Within PBEsol, the band of the O-H stretch of hydrogen-bonded OH bonded to Si (one mode per cell) at the reacting site after the step O-SiMe3* + WF6 → O-WF5* + SiMe3F (earlier: SiMe3(NMe2) binds at O-H and loses NMe2 as HNMe2) on hydroxylated (101) face of α-cristobalite SiO2 with 4.9 OH nm⁻² present as single silanols (lateral cell size 1.6 nm²) (remark: not checked against measurements; the product may have lower forms) is found to have an infrared intensity (per cell, field normal to the surface) of 73 km/mol.